Simulation summary

Q: What does DD-r2SCANH+SOC give for CaGaH5 in P21 (+2% isotropic strain within the (001) plane)?
A: The calculated band gap Eg is 4.3 eV.

Q: What does PBEsol+SOC give for Mo3TiC2Sn2 in P3m1 (lattice fixed to that of Nb3TiC2Sn2)?
A: The electronic density of states near the Fermi level (within about 0.2 eV) is 0.611 states/eV per atom.

Task: estimate the revTPSS result for Ti2NiAu in P4mm (remark: doubtful: it includes the strain energy of another functional's geometry).
Answer: E_f -0.4 eV atom⁻¹

Q: What does SCAN give for ScCuSi in P-62m?
A: The electronic density of states near the Fermi level (within about 0.2 eV) is 0.173 states/eV per atom.